Computed values

r2SCAN predicts that Ge substituting for Bi (next to 1 Bi and 3 Pd) in PtPd3Bi8 (space group R-3) (1 in 16) has a ΔE_sub of 0.5 eV.

PET-OMAD-S (machine-learned potential) predicts that a Si-for-Al substitution (SiAl) (site 2 of 3) in In2GaAl3As6 (space group P1, no. 1) (1 in every 12 substituted) has a ΔE_sub of 0.9 eV.

LDA predicts that a Fe-for-Ni substitution (FeNi) (next to 8 Cu and 4 Ni) in RhNi5Cu6 (space group P2/m, no. 10) (1 in every 10 substituted) (remark: doubtful: it includes the strain energy of another functional's geometry) has a ΔE_sub of 0.1 eV.

AM05 predicts that a Ga-for-B substitution (GaB) (site 3 of 4) in FeCo2NiB4 (space group Pm, no. 6) (1 in every 16 substituted) (remark: doubtful: it includes the strain energy of another functional's geometry) has a ΔE_sub of 2.8 eV.